Calculated properties

We ran HSE06 (VASP, unrelaxed) on the phosphorus dopant occupying silicon site 3 (surrounded by 4 Si) in atomic plane 5 of wide sample 4 of an amorphous Ti0.50(Si,Ge)0.50 contact to Si0.5Ge0.5 and found that its segregation energy from the bulk is -0.56 eV and its shift of the electron barrier is -0.404 eV.